HSE06 hybrid DFT run on RuPdZn2 (space group P4/mmm) (remark: doubtful: it includes the strain energy of another functional's geometry) finished: E_f = -0.28 eV atom⁻¹
HSE03+SOC run on C1 Ga1 Ta2 (space group R-3m, No. 166) finished: density of states N(E) averaged over approximately EF ± 0.2 eV = 0.415 states/eV per atom, average electron speed at the Fermi level = 5.290 10⁵ m/s
optB86b-vdW run on Mo2 Si1 (space group P-62m, No. 189) finished: density of states N(E) averaged over approximately EF ± 0.2 eV = 0.617 states/eV per atom
r2SCAN meta-GGA run on Hf2NiAl (space group Pmm2) finished: density of states N(E) averaged over approximately EF ± 0.2 eV = 0.807 states/eV per atom, average electron speed at the Fermi level = 2.479 10⁵ m/s